When the (010) surface of KNaC2 in Pnma (8.2 Å film) is calculated with r2SCAN, the γ_surf is 0.49 J m⁻².

When the (001) face of BiFeSc₄ in C2/c, no. 15 (t_film = 5.2 Å) is calculated with r2SCAN, the γ_surf is 1.25 J m⁻².

We ran PBEsol on the (112̄0) face of CuGaY₄Zn₂ in R3̄m, no. 166 (t_film = 7.4 Å) and found that its γ_surf is 1.15 J m⁻².

When the (112̄0) face of C₂GaGeHf₄ in P6̄m2, no. 187 (t_film = 6.5 Å) is calculated with MACE-MPA-0 (machine-learned potential), the γ_surf is 1.93 J m⁻².

When the (010) face of Ag₅BiPd₆ in Cmmm, no. 65 (t_film = 18.7 Å) is calculated with PET-OMat-S (machine-learned potential), the γ_surf is 1.11 J m⁻².

When the (100) face of CaIrSn₃ in I4mm, no. 107 (t_film = 7.1 Å) is calculated with r2SCAN (remark: doubtful: the cells may differ in a second way, such as a distortion that only some of them made, so their differences needn't come from the stated change), the γ_surf is 0.73 J m⁻².

We ran PBEsol on the (110) face of rock-salt ScSe (t_film = 21.0 Å) and found that its γ_surf is 0.92 J m⁻².

We ran PBEsol on the (100) face of SiV₇ in I4/mmm, no. 139 (t_film = 6.3 Å) and found that its γ_surf is 2.69 J m⁻².